formula	symmetry	functional	bulk modulus [GPa]
Fe7Ni2	#164	PET-OMat-S (machine-learned potential)	159